First-principles data

r2SCAN+rVV10 run on bare zinc-blende ZnS(110), etch step SOCl2(g) → Cl (on 1 Zn) + SOCl (on 1 S) (SOCl2 breaking its S-Cl bond), 1.22 nm² cell (remark: not checked against measurements) finished: adsorption energy before reaction (negative if bound) = -0.74 eV, reaction energy (from the separated reactants to the product) = -0.51 eV
DFT (r2SCAN) run on S diffusion along the coincidence interface of Ir(111) with N-terminated wurtzite AlN(000-1), periodic interface cell with 4:3 surface cells, 30° between the lattices, AlN strain 1% × 1% (remark: this method missed its lab check; an idealized interface) finished: energy of the substitutional S above the most stable state of S there = 0.45 eV, energy of the S interstitial or interstitialcy above the most stable state of S there = 0.00 eV
rev-vdW-DF2 run on Hf(CpH)(NH2)Cl2 adsorbed on Hf/N-terminated HfN(100) finished: longest C-C bond length within the adsorbate = 1.54 Å, Hf-Cl bond length within the adsorbate = 2.64 Å, Hf-N bond length within the adsorbate = 2.21 Å
DFT (r2SCAN) run on H_i in a-Sn-Zn-O (Sn:Zn = 1:1), site average, O bonded to 2×Sn + 1×Zn (remark: a learned potential made the glass; not checked against measurements) finished: energy relative to the average O site (charge +1) = -0.02 eV
DFT (r2SCAN) run on corundum (Al2O3), Si substitutional on Al, net spin moment: 1 μB for charge 0, 0 μB for charge -1, metastable defect configuration for charge -1 (remark: one charge is never the lowest (negative U); such barriers missed their lab check, and real ones can be far lower) finished: classical capture barrier from the configuration-coordinate curves (electron capture at charge 0) = 0.08 eV, Marcus capture barrier (electron capture at charge 0) = 0.08 eV
DFT (r2SCAN) run on SnO2 (P42/mnm) with a substitutional iodine concentration of 1.7×10²¹ cm⁻³ (3.12% of the oxygen positions), periodic charge-neutral dopants, lattice of the undoped crystal from r2SCAN, site point group m, no spin-orbit coupling (remark: not checked against measurements; the host is distorted throughout the cell; another form is close in energy, and other methods may prefer it) finished: dopant scattering potential for electrons (rms matrix element times cell volume, between states 0.82 Å⁻¹ apart and 1.90 eV from the band edge) = 37 eV Å³
r2SCAN+rVV10//rev-vdW-DF2 run on reaction Ir(MeCp)(cod)* → Ir(cyclo[CCH2CH2CHCHCH2CH2CH])(MeCp)* + H* on Ir(211) precovered with 1.1 (MeCp) per nm², 1.82 nm² cell, cod: 1,5-cyclooctadiene (remark: the same calculation in rev-vdW-DF2 missed its lab check on clean surfaces' barriers) finished: energy of the transition state relative to the gas-phase reactant = -4.24 eV
DFT (r2SCAN) run on interfacial Zn replacing Cu in the CSL-matched θ-CuAl2/TiN (001)/(001) interface with Al-terminated θ-CuAl2, one solute per 0.72 nm² of interface, lattice-matched at 1:4 surface cells with a 0° twist, mismatch strain of 0.3% and 0.3% taken up by TiN (remark: this method missed its lab check; an idealized interface, with no sites tried inside the TiN) finished: Rice-Wang change in the work of separation per solute atom (negative if embrittling) (solute on the CuAl2 fracture surface) = -0.23 eV, change in the work of separation per area (solute on the CuAl2 fracture surface) = -0.05 J/m²
LAK with a full core hole on r2SCAN geometries run on In-Zn-O in the amorphous phase (In:Zn at. ratio 2:1), hydroxyl's O at interstitial H (charge +1) (remark: such values missed their lab check; a learned potential made the glass; some sites aren't minima in HSE06; some sites include a lasting rearrangement of the glass) finished: scatter (1σ) of the centroid of the O K-edge absorption (over 32 sites) = 0.24 eV, centroid of the O K-edge absorption (over 528 to 548 eV, with 1 eV broadening, calibrated to ZnO's measured peak, mean over the 5 sites where it's bonded to 2 In) = 539.34 eV, centroid of the O K-edge absorption (over 528 to 548 eV, with 1 eV broadening, calibrated to ZnO's measured peak, mean over the 10 sites where it's bonded to 2 In and 1 Zn) = 539.34 eV, centroid of the O K-edge absorption (over 528 to 548 eV, with 1 eV broadening, calibrated to ZnO's measured peak, mean over the 10 sites where it's bonded to 3 In) = 539.24 eV, centroid of the O K-edge absorption (over 528 to 548 eV, with 1 eV broadening, calibrated to ZnO's measured peak, mean over the 3 sites where it's bonded to 1 In and 1 Zn) = 539.10 eV, centroid of the O K-edge absorption (over 528 to 548 eV, with 1 eV broadening, calibrated to ZnO's measured peak, mean over the 4 sites where it's bonded to 1 In and 2 Zn) = 539.17 eV
DD-PBE0 on HSE06 geometries run on monoclinic HfO2 (P21/c), N on O's site next to S on O's site, charge 0, spin 1/2, on the O site with 4 Hf at a mean 2.20 Å and the O site with 3 Hf at a mean 2.08 Å, about C1 symmetry, nucleus: Hf with 6 O at 2.04 to 2.27 Å and 1 S at 2.43 Å, 4.15 Å from the atom with the most spin (remark: this charge is never the stable one) finished: net spin on the atom (in its Voronoi cell) = 0.011 electrons
PBEsol ΔSCF on r2SCAN+rVV10 geometries run on InGaZnO4 (amorphous, 6.9 surface OH per nm²), surface Zn atom (bonded to 4 O; 2.5 Å below the adsorbate-free surface's top heavy atom) beside the adsorbed product of the step O-In(acac)2* + H2O → O-In(OH)(acac)* + Hacac (earlier: In(acac)3 binds at O-H and loses acac as Hacac), surface coverage 0.86 nm⁻² (remark: its lab check passed, but had no case like this; one small patch, and a learned potential made the glass; the surface is metastable, as it has a lower form; the product may have lower forms) finished: core-level Zn 2p3/2 binding-energy shift (relative to the substrate's own line) = 0.04 eV
r2SCAN on HSE06 geometries run on Si2N2O (Cmc21), Ni on Si's site, charge +1, spin 5/2, about C1 symmetry, nucleus: O with 1 Si at 1.61 Å and 1 Ni at 1.75 Å, 1.75 Å from the atom with the most spin finished: quadrupole coupling eQVzz/h of ¹⁷O = -3.10 MHz, net spin on the atom (in its Voronoi cell) = 0.293 electrons
r2SCAN+rVV10//rev-vdW-DF2 run on reaction Ti(N(CH3)2)4* → Ti(CH3NCH2)(N(CH3)2)3* + H* on Si-terminated C54-TiSi2(111) precovered with 7.7 CH3 per nm², in-plane cell area 1.82 nm² (remark: the same calculation in rev-vdW-DF2 missed its lab check on clean surfaces' barriers; the surface itself rearranges; it binds differently on the clean surface) finished: energy of the transition state less that on the clean surface, both relative to the gas = 1.95 eV
collision-limit rate theory on PBE0-D3(BJ)//ωB97X-D3(BJ) run on the gas-phase protolysis ScCl3 + CH3OH → Sc(CH3O)Cl2 + HCl (remark: the same calculation in ωB97M-V missed its lab check on rates; no saddle was found, and the real rate may be far lower; the pair may be trapped as a complex) finished: log10 of an upper bound on the rate constant in cm³ molecule⁻¹ s⁻¹ (100 °C, high-pressure limit) = -11.4, log10 of an upper bound on the rate constant in cm³ molecule⁻¹ s⁻¹ (200 °C, high-pressure limit) = -11.0, log10 of an upper bound on the rate constant in cm³ molecule⁻¹ s⁻¹ (300 °C, high-pressure limit) = -10.8, log10 of an upper bound on the rate constant in cm³ molecule⁻¹ s⁻¹ (400 °C, high-pressure limit) = -10.6
RPBE//rev-vdW-DF2 run on reaction Al(dmap)(CH3)2* → Al(dmap)(CH3)* + CH3* on Al-terminated NiAl(100), dmap: 1-dimethylamino-2-propoxide (remark: this method puts whole depositions too far uphill) finished: reaction energy (each species adsorbed separately) = -0.78 eV
r2SCAN+rVV10//rev-vdW-DF2 run on the reaction Si2Cl6* → 2 SiCl3* on Si-terminated Mo3Si(110) precovered with 3.0 CO per nm², 1.35 nm² cell (remark: the same calculation in rev-vdW-DF2 missed its lab check on clean surfaces' barriers; any barrier to entering the layer is left out; DFT didn't follow the whole path) finished: energy of the transition state relative to the gas-phase reactant = 0.27 eV